At the r²SCAN level, barium ruthenium oxide (Ba<sub>4</sub>Ru<sub>3</sub>O<sub>10</sub>) (space group I4/mmm) shows a spin-wave stiffness of 148 meV Å² and an A<sub>exch</sub> of 1.6 pJ/m.
At the r²SCAN level, Rb5IrO6 (space group C2/m) shows a spin-wave stiffness of 151 meV Å² and an A<sub>exch</sub> of 0.53 pJ/m.
According to r²SCAN, Rb3AgMn2Cl9 (space group P-3m1) has a spin-wave stiffness of 345 meV Å² and an A<sub>exch</sub> of 3.3 pJ/m.
According to r²SCAN, barium silver ruthenium oxide (BaAgRu<sub>2</sub>O<sub>8</sub>) (space group C2/m) has a spin-wave stiffness of 138 meV Å² and an A<sub>exch</sub> of 0.82 pJ/m.